Computed values

Formula, Case, Functional, Remark, Zn 2p3/2 chemical shift referenced to the substrate's own Zn 2p3/2 line [eV], Initial-state contribution to the Zn 2p3/2 core-level shift relative to the substrate peak [eV]
"hydroxylated wurtzite ZnO(0001), with 5.6 bridging OH per nm²", "surface Zn atom (bonded to 3 O, and to O of the adsorbate; 1.4 Å below the adsorbate-free surface's top heavy atom) beside the adsorbed product of the step O-SnMe(NMe2)2* + H2O → O-SnMe(NMe2)(OH)* + HNMe2 (earlier: SnMe(NMe2)3 binds at O-H and loses NMe2 as HNMe2), coverage 0.92 per nm²", r2SCAN ΔSCF on r2SCAN+rVV10 geometries, "its lab check passed, but had no case like this; the slab has an unscreened polarization field; the slab's own field lowers the top's lines by roughly 0.2 eV against the substrate's; the product may have lower forms", 0.10, 0.00